Computed values

With HSE06 ΔSCF on r²SCAN+rVV10 geometries, we obtain for a surface Ga atom (bonded to 3 O, and to C of the adsorbate; 1.1 Å below the adsorbate-free surface's top heavy atom) beside intact adsorbed CF2 on amorphous InGaZnO$_4$ with 6.9 OH groups/nm² (coverage 0.86 per nm²) (remark: its lab check passed, but had no case like this; one small patch, and a learned potential made the glass; the surface is metastable, as it has a lower form; a bond of the surface opens) a Ga 2p3/2 CLS relative to the substrate component of 0.41 eV.